Simulation summary

## I1 N1 Zr1 [P4/nmm]
r2SCAN+rVV10 results
mass density: 5.83 g cm⁻³
energy relative to competing phases: 63 meV atom⁻¹
cohesive energy: 5.68 eV/atom
expt.: I1 N1 Zr1 (FeOCl type, Pmmn): density = 5.31 g/cm³ (X-ray density, X-ray powder diffraction)

## Li2CrTi3O8 [P21/c]
r2SCAN+U results
mass density: 3.81 g cm⁻³
energy relative to competing phases: -2 meV atom⁻¹

## As1 Rh3 Sb2 Ti3 [Imm2]
r2SCAN results
mass density: 7.80 g cm⁻³
energy relative to competing phases: 16 meV atom⁻¹
cohesive energy: 5.21 eV/atom

## WMoOBr3Cl4 [P1]
r2SCAN+rVV10 results
mass density: 3.88 g cm⁻³
cohesive energy: 3.81 eV/atom

## Al1 Co1 Cr1 O4 [Imma]
r2SCAN+U results
mass density: 4.81 g cm⁻³
energy relative to competing phases: 0 meV atom⁻¹

## W4NiB4H [Immm]
r2SCAN results
mass density: 14.62 g cm⁻³
energy relative to competing phases: 129 meV atom⁻¹
cohesive energy: 6.62 eV/atom
DOS at the Fermi level: 0.38 per eV per atom

## MnFe6Ge6 [P6/mmm]
PBE results
mass density: 7.88 g cm⁻³
energy relative to competing phases: 28 meV atom⁻¹
cohesive energy: 4.39 eV/atom
DOS at the Fermi level: 0.70 per eV per atom

## C2 F2 O4 Pb2 [C2/m]
r2SCAN+rVV10 results
mass density: 6.21 g cm⁻³
cohesive energy: 5.16 eV/atom

## cuprostibite (Cu2Sb)
r2SCAN+D4 results
mass density: 8.67 g cm⁻³
DOS at the Fermi level: 0.263 per eV per atom
expt.: density = 8.339 g/cm³

## Mn1 Nb1 Rh2 [Fm-3m]
r2SCAN results
mass density: 9.74 g cm⁻³
energy relative to competing phases: -10 meV atom⁻¹
cohesive energy: 5.60 eV/atom
DOS at the Fermi level: 0.79 per eV per atom

## Ar1 F6 Si1 Tl2 [I4/mmm]
r2SCAN results
mass density: 5.35 g cm⁻³
energy relative to competing phases: 32 meV atom⁻¹
cohesive energy: 3.97 eV/atom

## Br3 Cs1 Mg1 [Pm-3m]
r2SCAN+rVV10 results
mass density: 4.31 g cm⁻³
energy relative to competing phases: 29 meV atom⁻¹
cohesive energy: 3.29 eV/atom

## Cd1 O6 Pb2 Ru1 [C2/m]
r2SCAN results
mass density: 8.91 g cm⁻³
energy relative to competing phases: 48 meV atom⁻¹
cohesive energy: 4.17 eV/atom
DOS at the Fermi level: 0.20 per eV per atom

## Cu1 K1 Li2 O2 [C2/m]
r2SCAN results
mass density: 2.71 g cm⁻³
energy relative to competing phases: 92 meV atom⁻¹
cohesive energy: 3.71 eV/atom

## Fe7 O16 V3 [Cm]
r2SCAN+U results
mass density: 4.77 g cm⁻³
energy relative to competing phases: 62 meV atom⁻¹

## Cd1 F5 Ni1 [C2/c]
r2SCAN+U results
mass density: 4.77 g cm⁻³
energy relative to competing phases: 13 meV atom⁻¹